crystal; system; method; bond length from Fe to the ligand's alcohol O [Å]; iron–carboxyl oxygen bond length [Å]; shortest Fe–Ow bond distance [Å]; Fe–H2O bond length (max) [Å]
[Fe(C3H6NO3)(H2O)4]²⁺ dissolved in water; "octahedral, sextet, ligand bound by 1 alcohol O and 1 carboxyl O, protonated at amine N; ligand, in any protonation state: L-serinate"; B3LYP-D4/C-PCM with no outer waters; 1.840; 1.982; 2.112; 2.153
[Fe(C4H4O5)(H2O)4]⁺ dissolved in water; "octahedral, sextet, ligand bound by 1 alcohol O and 1 carboxyl O, protonated at carboxyl O; ligand, in any protonation state: L-malate"; B3LYP-D4/C-PCM with no outer waters; 1.857; 2.003; 2.097; 2.142